Calculated properties

Task: estimate the rev-vdW-DF2 result for the band of the wag of SiH2 bonded to two Si (mixed with the twist of SiH2 bonded to two Si; one mode per cell) at the reacting site after the step Si2H6(g) → Si2H5* + H* (at the two atoms of one dimer (bare Si and bare Si)) on Si(001)-2×1 with all other surface sites capped by H (A_cell = 2.4 nm²) (remark: the product may have lower forms).
Answer: harmonic wavenumber 676 cm-1

Q: What does ωB97X-D3(BJ) give for gaseous CClBr2⁺ (singlet, cation of: dibromochloromethyl radical)?
A: The harmonic wavenumber (mode 1 of 6 in ascending order) is 202 cm-1, the harmonic wavenumber (mode 2 of 6 in ascending order) is 242 cm-1, the harmonic wavenumber (mode 3 of 6 in ascending order) is 416 cm-1, the harmonic wavenumber (mode 4 of 6 in ascending order) is 473 cm-1, the harmonic wavenumber (mode 5 of 6 in ascending order) is 949 cm-1 and the harmonic wavenumber (mode 6 of 6 in ascending order) is 1038 cm-1.

Q: What does rev-vdW-DF2 give for the band of the skeletal bend at Hf bonded to F and six O (mixed with the skeletal bend at W bonded to five F and two O; Hf-O stretch of OH bonded to two Hf; the 3rd highest in wavenumber of 4 such; 2 modes per cell) at the reacting site after the step O-H* + WF6 → O-WF5* + HF on hydroxylated monoclinic HfO2(-111), with 2.3 terminal OH and 2.3 bridging OH per nm² (1.3 nm² cell) (remark: such values missed their lab check in r2SCAN+rVV10; the product may have lower forms; less sure, as it couples to atoms that were held)?
A: The harmonic wavenumber (intensity-weighted mean) is 481 cm-1.

Task: estimate the HSE06-D3(BJ) result for the band of the bend of NH bonded to three Al (the higher in wavenumber of 2 such; 2 modes per cell) at the reacting site before the step N-H* + HfCl4 → N-HfCl3* + HCl on AlN(10-10) with NH2 and H coadsorbed one per site on all first-layer Al and N atoms respectively (A_cell = 0.9 nm²).
Answer: harmonic wavenumber (intensity-weighted mean) 1019 cm-1

Task: estimate the PBEsol result for the band of the O-H stretch of hydrogen-bonded OH bonded to Si (one mode per cell) at the reacting site after the step O-H* + Ru(EtCp)(dmpd) → O-Ru(EtCp)* + Hdmpd (dmpd = 2,4-dimethylpentadienyl) on hydroxylated (101) face of α-cristobalite SiO2 with 4.9 OH nm⁻² present as single silanols (A_cell = 1.6 nm²) (remark: such values missed their lab check in r2SCAN+rVV10; the product may have lower forms).
Answer: harmonic wavenumber 3292 cm-1

Task: estimate the PBEsol at r2SCAN's lattice result for a Si monovacancy next to a P-for-Si substitution in beta-silicon nitride (charge -3, Cs symmetry, local vibrational mode: the 3rd highest of 3 found about its light atoms, mostly of atoms other than the defect's P, in a phonon gap) (remark: its lab check passed, but had no case like this; further local modes may be missing; may lie within the host's longitudinal optical band).
Answer: harmonic wavenumber 782 cm-1

Task: estimate the PBEsol result for the band of the O-H stretch of OH bonded to two Ta (the higher in wavenumber of 2 such; one mode per cell) on amorphous Ta2O5 surface model (OH coverage = 4.7 nm⁻²) (A_cell = 1.3 nm²) (remark: such values missed their lab check in r2SCAN+rVV10; one small patch, and a learned potential made the glass).
Answer: harmonic wavenumber 3714 cm-1

Q: What does rev-vdW-DF2 give for the band of the symmetric Mo-O stretch of O bonded to Mo (one mode per cell) at the reacting site after the step Si-H* + MoO2Cl2 → Si-MoO2Cl* + HCl on (0001)-oriented SiC (4H polytype) with one hydrogen atom bonded to each uppermost silicon atom (A_cell = 1.0 nm²) (remark: the product may have lower forms)?
A: The harmonic wavenumber is 994 cm-1.

Task: estimate the rev-vdW-DF2 result for the band of the bend of NH bonded to three Ga (2 modes per cell) at the reacting site before the step H* + H* → H2(g) (at two bonded surface atoms (Ga-H and N-H)) on otherwise clean GaN(10-10) (1.3 nm² cell).
Answer: harmonic wavenumber (intensity-weighted mean) 927 cm-1

Task: estimate the ωB97X-D3(BJ) result for gaseous PbOCl⁺ (singlet, rearranged, cation of: chlorooxolead).
Answer: harmonic wavenumber (mode 1 of 3 in ascending order) 191 cm-1, harmonic wavenumber (mode 2 of 3 in ascending order) 536 cm-1 and harmonic wavenumber (mode 3 of 3 in ascending order) 744 cm-1

Task: estimate the PBEsol result for the band of the C-C stretch of CH3 bonded to C (mixed with the N-C stretch of CH3 bonded to N; the higher in wavenumber of 2 such; one mode per cell) at the reacting site after the step O-H* + Hf(NEtMe)4 → O-Hf(NEtMe)3* + HNEtMe on Ge(100)-2×1 saturated with one OH and one H per dimer (OH groups aligned on one side of the row) (A_cell = 1.3 nm²) (remark: the product may have lower forms).
Answer: harmonic wavenumber 1030 cm-1

Task: estimate the r2SCAN+rVV10 result for the band of the O-H stretch of hydrogen-bonded OH bonded to three Zn (4 modes per cell) on hydroxyl-terminated wurtzite-type ZnO(10-10) with 3.0 terminal and 3.0 bridged OH per nm² plus 3.0 coadsorbed H2O per nm² (A_cell = 1.3 nm²) (remark: such values missed their lab check in r2SCAN+rVV10).
Answer: harmonic wavenumber (intensity-weighted mean) 3162 cm-1 and harmonic wavenumber with D in place of H 2307 cm-1

Q: What does ωB97X-D3(BJ) give for gaseous CoHCl⁺ (triplet, rearranged, cation of: chlorohydridocobalt)?
A: The harmonic wavenumber (mode 1 of 3 in ascending order) is 201 cm-1, the harmonic wavenumber (mode 2 of 3 in ascending order) is 541 cm-1 and the harmonic wavenumber (mode 3 of 3 in ascending order) is 2925 cm-1.

Task: estimate the ωB97X-D3(BJ) result for gaseous TiH2F (name: fluorodihydridotitanium).
Answer: harmonic wavenumber (mode 1 of 6 in ascending order) 334 cm-1, harmonic wavenumber (mode 2 of 6 in ascending order) 374 cm-1, harmonic wavenumber (mode 3 of 6 in ascending order) 588 cm-1, harmonic wavenumber (mode 4 of 6 in ascending order) 781 cm-1, harmonic wavenumber (mode 5 of 6 in ascending order) 1677 cm-1 and harmonic wavenumber (mode 6 of 6 in ascending order) 1738 cm-1

Q: What does HSE06 at r2SCAN's lattice give for interstitial H in cubic Sc2O3 (Ia-3) (charge +1, C1 symmetry, local vibrational mode: the 3rd highest of 3, a bend or wag of H across its bond to O)?
A: The harmonic wavenumber is 919 cm-1.

Task: estimate the RPBE result for a Ta-for-Mo substitution next to an O-for-S substitution in 2H-molybdenum disulphide (2H polytype, at the measured lattice, charge -1, Cs symmetry, local vibrational mode: the highest of 3).
Answer: harmonic wavenumber 529 cm-1

Task: estimate the PBEsol result for the band of the bend of OH bonded to two Al (the lower in wavenumber of 2 such; 5 modes per cell) on α-Al2O3(0001) (hydroxylated, bridging OH: 15.3 nm⁻²) (A_cell = 1.4 nm²) (remark: such values missed their lab check in r2SCAN+rVV10).
Answer: harmonic wavenumber (intensity-weighted mean) 699 cm-1

Q: What does ωB97X-D3(BJ) give for gaseous P(NH2)⁺ (doublet, cation of: amidophosphorus)?
A: The harmonic wavenumber (mode 1 of 6 in ascending order) is 824 cm-1, the harmonic wavenumber (mode 2 of 6 in ascending order) is 858 cm-1, the harmonic wavenumber (mode 3 of 6 in ascending order) is 1087 cm-1, the harmonic wavenumber (mode 4 of 6 in ascending order) is 1594 cm-1, the harmonic wavenumber (mode 5 of 6 in ascending order) is 3446 cm-1 and the harmonic wavenumber (mode 6 of 6 in ascending order) is 3533 cm-1.

Task: estimate the ωB97X-D3(BJ) result for gaseous GaHFCl⁻ (doublet, anion of: chlorofluorohydridogallium).
Answer: harmonic wavenumber (mode 1 of 6 in ascending order) 152 cm-1, harmonic wavenumber (mode 2 of 6 in ascending order) 303 cm-1, harmonic wavenumber (mode 3 of 6 in ascending order) 537 cm-1, harmonic wavenumber (mode 4 of 6 in ascending order) 541 cm-1, harmonic wavenumber (mode 5 of 6 in ascending order) 566 cm-1 and harmonic wavenumber (mode 6 of 6 in ascending order) 1709 cm-1

Q: What does r2SCAN+rVV10 give for the band of the antisymmetric C-H stretch of CH3 bonded to C (mixed with the antisymmetric C-H stretch of CH2 bonded to C and S; the lower in wavenumber of 2 such; one mode per cell) at the reacting site after the step EtSH → SEt* + H* (EtSH dissociates at a bond to H) on clean Cu(111) (A_cell = 0.9 nm²) (remark: such values missed their lab check in r2SCAN+rVV10; the product may have lower forms)?
A: The harmonic wavenumber is 3056 cm-1, the anharmonic wavenumber (Morse estimate) is 2927 cm-1 and the harmonic wavenumber with D in place of H is 2260 cm-1.

Q: What does RPBE at r2SCAN's lattice give for a native Si interstitial in zinc-blende Si0.5Ge0.5 (F-43m) (an ordered alloy, charge +2, Td symmetry, local vibrational mode: the 2nd highest of 2 found about its light atoms, mostly of atoms other than the defect's Si, 3-fold degenerate, in a phonon gap) (remark: its lab check passed, but had no case like this; further local modes may be missing)?
A: The harmonic wavenumber (64-site cell, one k-point) is 328 cm-1.

Q: What does RPBE at r2SCAN's lattice give for Na on Cu's site next to interstitial H in Cu2O (Pn-3m) (charge 0, C1 but nearly Cs symmetry, local vibrational mode: the highest of 3)?
A: The harmonic wavenumber is 1133 cm-1.

Task: estimate the r2SCAN+rVV10 result for the band of the bend of NH bonded to N and two Ru (the lower in wavenumber of 2 such; one mode per cell) at the reacting site after the step N2H4 → NHNH2* + H* (N2H4 dissociates at a bond to H) on clean Ru(0001) (A_cell = 1.0 nm²) (remark: such values missed their lab check in r2SCAN+rVV10; the product may have lower forms).
Answer: harmonic wavenumber 700 cm-1 and harmonic wavenumber with D in place of H 532 cm-1

Task: estimate the HSE06 at r2SCAN's lattice result for a C-for-O substitution next to a C-for-O substitution in β-gallium(III) oxide (charge -2, at a 3-fold site of O, Ci but nearly C2h symmetry, local vibrational mode: the 3rd highest of 3, shared by the defect's C and C) (remark: its lab check passed, but had no case like this; may lie within the host's longitudinal optical band).
Answer: harmonic wavenumber 833 cm-1

Task: estimate the ωB97X-D3(BJ) result for gaseous NbI3 (name: niobium triiodide).
Answer: harmonic wavenumber (mode 1 of 6 in ascending order) 26 cm-1, harmonic wavenumber (mode 2 of 6 in ascending order) 40 cm-1, harmonic wavenumber (mode 3 of 6 in ascending order) 46 cm-1, harmonic wavenumber (mode 4 of 6 in ascending order) 175 cm-1, harmonic wavenumber (mode 5 of 6 in ascending order) 256 cm-1 and harmonic wavenumber (mode 6 of 6 in ascending order) 304 cm-1